PtAu3 in R-3m, (11-20) surface, 5.7 Å film by HSE06 => calculated band gap 0.00 eV
monoclinic CoTeI in No. 12, sheet, 2 layers by HSE06 => calculated band gap 1.41 eV
rhombohedral TiCrC in No. 160 by r2SCAN => calculated band gap 0.00 eV
cubic BaSrZrMnO$_6$ in No. 216 by mBJ (remark: not the ground state) => calculated band gap 2.62 eV
Ti3Cu2Al4 in C2/m, (001) surface, 6.8 Å film by HSE06 => calculated band gap 0.00 eV
tetragonal SrNi$_2$Si$_2$ in No. 139, (101) facet, 3.7 Å film by HSE06 => calculated band gap 0.00 eV
tetragonal NiAl$_4$ in No. 139, (110) facet, 5.9 Å film by HSE06 => calculated band gap 0.00 eV
orthorhombic PtGeS in No. 29, (100) facet, 5.9 Å film by N12-SX => calculated band gap 1.79 eV
tetragonal Y$_2$ZnIn in No. 123, (110) facet, 12.7 Å film by HSE06 => calculated band gap 0.00 eV
orthorhombic CsK$_2$Br$_3$ in No. 71, (010) facet, 3.4 Å film by HISS => calculated band gap 5.70 eV
monoclinic NbVC in No. 12 by r2SCAN => calculated band gap 0.00 eV
AgInSn2 in P4/mmm, (110) surface, 11.7 Å film by HSE06 => calculated band gap 0.00 eV
tetragonal In$_4$SbSe$_3$ in No. 139 by HSE06 => calculated band gap 0.00 eV
tetragonal Sc$_3$AuAl$_2$ in No. 123, (110) facet, 12.0 Å film by HSE06 => calculated band gap 0.00 eV
HfPt2Cu in I4/mmm, (100) surface, 7.9 Å film by WC => calculated band gap 0.00 eV
Ca6S5 in C2/m, (010) surface, 17.9 Å film by r2SCAN => calculated band gap 0.59 eV